Computed values

With DFT (r2SCAN), we obtain for K2PbO2 (space group P-1) a formation energy of -1.41 eV per atom.
With DFT (r2SCAN), we obtain for BaCu2As2 (space group No. 164) a formation energy of -0.47 eV per atom.
Calculations on LaAl2Ge2 (space group No. 164) with DFT (r2SCAN) yield a formation energy of -0.55 eV per atom.
With r²SCAN+rVV10, we obtain for Hf2N2Se (space group No. 194) a formation energy of -1.95 eV per atom.
With r²SCAN+rVV10, we obtain for ThScTl5In (space group No. 71) a formation energy of -0.21 eV per atom.
With DFT-PBEsol, we obtain for Mg2Mo3C (space group No. 213) a formation energy of 0.15 eV per atom.
With DFT (r2SCAN), we obtain for Tm3ScNi8Sn4 (space group No. 221) a formation energy of -0.51 eV per atom.
Calculations on LiLuPdSn (space group F-43m) with r²SCAN+rVV10 yield a formation energy of -0.83 eV per atom.